First-principles data

| formula | case | theory | remark | result |
|---|---|---|---|---|
| layer of adsorbed N(CH3)2 on β-Mo2N(001) with mixed Mo/N termination | supercell area of 1.08 nm² | RPBE//rev-vdW-DF2 | not checked against measurements | mean formation energy per adsorbate (0.9 per nm², against CH4(g), NH3(g) and H2(g)) 2.11 eV; mean formation energy per adsorbate (1.9 per nm², against CH4(g), NH3(g) and H2(g)) 2.17 eV; mean formation energy per adsorbate (2.8 per nm², against CH4(g), NH3(g) and H2(g)) 2.23 eV; mean formation energy per adsorbate (3.7 per nm², against CH4(g), NH3(g) and H2(g)) 2.27 eV; mean formation energy per adsorbate (4.6 per nm², against CH4(g), NH3(g) and H2(g)) 2.41 eV; mean formation energy per adsorbate (5.6 per nm², against CH4(g), NH3(g) and H2(g)) 2.75 eV |
| adsorbed layer of H atoms on Al/Co-terminated CoAl(110) | supercell area of 0.91 nm² | optB88-vdW//rev-vdW-DF2 | not checked against measurements | mean formation energy per adsorbate (1.1 per nm², against H2(g)) -0.68 eV; mean formation energy per adsorbate (4.4 per nm², against H2(g)) -0.67 eV; mean formation energy per adsorbate (6.6 per nm², against H2(g)) -0.64 eV; mean formation energy per adsorbate (8.8 per nm², against H2(g)) -0.62 eV; mean formation energy per adsorbate (13.2 per nm², against H2(g)) -0.48 eV; mean formation energy per adsorbate (15.4 per nm², against H2(g)) -0.43 eV |